Calculations on phosphorus in an interstitial position (P_i) in zinc-blende aluminum arsenide with DFT-HSE06 (remark: a lower state may be missing; the guest may have taken a host atom's site; a charge may not be stable; this method missed its lab check) yield a trap level Et − Ev (3+/+) of 0.06 eV and a trap depth Ec − Et (3+/+) of 2.03 eV.

Calculations on the boron–iron complex (B_Si–Fe_i) in diamond cubic silicon (net spin 4 μB at charge +1 and 3 μB at charge 0) with DD-r2SCAN yield a trap level Et − Ev (+/0) of 0.02 eV and a trap depth Ec − Et (+/0) of 1.12 eV.

With DFT-HSE06, we obtain for a cadmium vacancy defect (VCd) in zinc-blende cadmium telluride (F-43m, #216) (net spin 1 μB at charge -1 and 0 μB at charge -2) (remark: one charge is never the lowest (negative U)) a trap level Et − Ev (-/2-) of 0.44 eV and a trap depth Ec − Et (-/2-) of 1.08 eV.

Calculations on copper replacing zirconium (CuZr) in ordered Hf0.5Zr0.5O2 (Cmmm, #65) with DD-RSH-CAM (remark: less sure for a partly filled d or f shell; the carriers may be the host's own; a charge may not be stable; this method missed its lab check) yield a trap level Et − Ev (3+/+) of 1.20 eV and a trap depth Ec − Et (3+/+) of 5.32 eV.

With DFT-r2SCAN, we obtain for the boron–beryllium complex (B_Ga–Be_i) in wurtzite gallium(III) nitride (in its lowest form at each charge) (remark: not checked against measurements) a trap level Et − Ev (2+/0) of 2.29 eV, a dε(+2/0)/dP, referenced to the VBM of 15 meV/GPa and a pressure coefficient of the (+2/0) transition level relative to the conduction band, as depth below the CBM of 20 meV/GPa.

Calculations on Ni on Li's site in ferroelectric LiTaO3 (R3c) with r2SCAN with HSE06 band edges (remark: less sure for a partly filled d or f shell; the host's gap is unsure; this method missed its lab check) yield a trap level Et − Ev (+/-) of 4.69 eV and a trap depth Ec − Et (+/-) of 0.74 eV.

With G0W0@r2SCAN + r2SCAN relaxation energies, we obtain for ruthenium replacing aluminum (RuAl) in Al7BN8 (Cm, #8) (an ordered alloy, on the 4b site with 4 N neighbours at a mean 1.90 Å) (remark: less sure for a partly filled d or f shell; the host's gap may be too narrow; not converged with the cell's size; not checked against measurements) a trap level Et − Ev (2+/+) of 1.76 eV and a trap level Et − Ev (+/0) of 2.71 eV.

With DD-RSH-CAM + a hydrogenic model with r2SCAN's band mass, we obtain for gold in an interstitial position (Au_i) in hawleyite (cadmium sulphide) (remark: a lower state may be missing; spin-orbit coupling matters here, and is left out; less sure for a partly filled d or f shell; this method missed its lab check) a trap level Et − Ev (+/0) of 2.65 eV and a trap depth Ec − Et (+/0) of 0.03 eV.

With HISS, we obtain for the nitrogen–silicon complex (NO–SiGa) in IGZO (P2/m, #10) (with its cations ordered, on the O site with 2 Ga + 2 Zn neighbours at a mean 2.03 Å, net spin 1 μB at charge +3 and 0 μB at charge +2) (remark: the pair isn't bound at some charges; this method missed its lab check) a trap level Et − Ev (3+/2+) of 1.27 eV and a trap depth Ec − Et (3+/2+) of 2.78 eV.

Calculations on the boron–phosphorus complex (BSi–PSi) in alpha-quartz silicon dioxide (P3_221, #154) (net spin 1 μB at charge -1 and 0 μB at charge -2, in a metastable form at charge -1) with DFT-HSE06 (remark: one charge is never the lowest (negative U); the pair isn't bound at some charges) yield a trap level Et − Ev (-/2-) of 5.83 eV and a trap depth Ec − Et (-/2-) of 2.00 eV.

With HISS, we obtain for Co on C's site in C (Fd-3m) (net spin 2 μB at charge -1 and 3 μB at charge -2) (remark: this method missed its lab check) a trap level Et − Ev (-/2-) of 4.81 eV and a trap depth Ec − Et (-/2-) of 1.21 eV.

Calculations on the fluorine–hafnium complex (FO–HfLa) in hexagonal lanthana (in its lowest form at each charge) with DFT-r2SCAN (remark: not checked against measurements) yield a trap level Et − Ev (+/-) of 4.02 eV, a dε(+1/-1)/dP, referenced to the VBM of 9 meV/GPa and a pressure coefficient of the (+1/-1) transition level relative to the conduction band, as depth below the CBM of -7 meV/GPa.

With DD-r2SCAN, we obtain for the lithium–hydrogen complex (Li_Ga–H_i) in monoclinic gallium(III) oxide (on the Ga site with 4 O neighbours at a mean 1.84 Å, net spin 1 μB at charge +2 and 2 μB at charge +1) (remark: the same atoms are lower as another defect) a trap level Et − Ev (2+/+) of 1.05 eV and a trap depth Ec − Et (2+/+) of 4.49 eV.

Calculations on nitrogen replacing selenium (NSe) in ordered Mg0.25Zn0.75Se (P-43m, #215) (an ordered alloy) with DD-RSH-CAM (remark: a charge may not be stable; a lower state may be missing; this method missed its lab check) yield a trap level Et − Ev (2+/+) of 0.14 eV and a trap depth Ec − Et (2+/+) of 3.23 eV.

With DFT-r2SCAN, we obtain for the scandium–carbon complex (Sc_Si–C_i) in 4H-silicon carbide (P6_3mc, #186) (on the quasi-cubic site of Si, net spin 0 μB at charge +3 and 1 μB at charge +2) (remark: the same atoms are lower as another defect; one charge is never the lowest (negative U); an unsure charge correction; one charge would lose its carrier to a band; this method missed its lab check) a trap level Et − Ev (3+/2+) of -0.08 eV and a trap depth Ec − Et (3+/2+) of 2.69 eV.

Calculations on rhenium replacing titanium (ReTi) in rutile titania with DD-RSH-CAM (remark: spin-orbit coupling matters here, and is left out; a charge may not be stable; less sure for a partly filled d or f shell) yield a trap level Et − Ev (+/0) of 2.49 eV and a trap depth Ec − Et (+/0) of 1.63 eV.

With DD-r2SCAN, we obtain for nitrogen replacing oxygen (NO) in hafnia (Pca2_1, #29) (on the O site with 3 Hf neighbours at a mean 2.10 Å, net spin 1 μB at charge +2 and 0 μB at charge +1, in a metastable form at charge +1) a trap level Et − Ev (2+/+) of 2.54 eV and a trap depth Ec − Et (2+/+) of 4.33 eV.

Calculations on atomic nickel adsorbed on a freestanding buckled honeycomb monolayer of antimony with r2SCAN+rVV10 (remark: such values missed their lab check) yield a trap level Et − Ev (0/-) of 1.70 eV, a trap depth Ec − Et (0/-) of -0.20 eV and an ε(0/-1) vs. vacuum of -3.37 eV.

Calculations on P on N's site in wurtzite AlN (P63mc) (net spin 1 μB at charge +1 and 0 μB at charge 0) with DD-r2SCAN yield a trap level Et − Ev (+/0) of 1.40 eV and a trap depth Ec − Et (+/0) of 5.25 eV.

Calculations on Hg on Mg's site in MgO (Fm-3m) (net spin 1 μB at charge +1 and 0 μB at charge 0) with HISS (remark: this method missed its lab check) yield a trap level Et − Ev (+/0) of 1.43 eV and a trap depth Ec − Et (+/0) of 6.38 eV.

With DFT-HSE06, we obtain for interstitial oxygen in amorphous indium gallium zinc oxide (In:Ga:Zn = 4:2:3) (at a site where it rests at charge 0 as a peroxide ion, with O bonded to In at 2.14 Å, In at 2.25 Å, In at 2.34 Å, and O bonded to In at 2.15 Å) (remark: a learned potential made the glass; not checked against measurements, and a related check on crystals missed; one site in one model; includes a lasting rearrangement of the glass) a trap level Et − Ev (0/2-) of 1.57 eV.

Calculations on lead replacing zinc (PbZn) in zinc-blende ZnSe (F-43m, #216) with DFT-HSE06 (remark: spin-orbit coupling matters here, and is left out; the host's gap may be too narrow) yield a trap level Et − Ev (2+/+) of 0.47 eV, a trap depth Ec − Et (2+/+) of 1.95 eV, a trap level Et − Ev (+/0) of 0.98 eV and a trap depth Ec − Et (+/0) of 1.44 eV.

With r2SCAN+rVV10, we obtain for Si_Sn in free-standing monolayer SnO (remark: an unsure charge correction; such values missed their lab check) a trap level Et − Ev (2+/+) of 1.17 eV, a trap depth Ec − Et (2+/+) of 2.24 eV and an ε(+2/+1) vs. vacuum of -4.68 eV.

Calculations on manganese in an interstitial position (Mn_i) in tetragonal germania with r2SCAN with HSE06 band edges (remark: a lower state may be missing; less sure for a partly filled d or f shell; an unsure finite-size correction; the host's gap may be too narrow) yield a trap level Et − Ev (4+/3+) of 0.90 eV, a trap depth Ec − Et (4+/3+) of 2.85 eV, a trap level Et − Ev (3+/2+) of 2.49 eV and a trap depth Ec − Et (3+/2+) of 1.27 eV.

With DFT-HSE06, we obtain for Li on As's site in monoclinic As2Se3 (P21/c) (on the 4e site with 3 Se neighbours at a mean 2.42 Å) a trap level Et − Ev (2+/0) of 0.54 eV, a trap depth Ec − Et (2+/0) of 1.50 eV, a trap level Et − Ev (0/2-) of 1.23 eV and a trap depth Ec − Et (0/2-) of 0.80 eV.

With DFT-HSE06, we obtain for O on As's site in Al4Sb3As (P-43m) (an ordered alloy) (remark: spin-orbit coupling matters here, and is left out; this method missed its lab check) a trap level Et − Ev (+/-) of 0.79 eV and a trap depth Ec − Et (+/-) of 0.64 eV.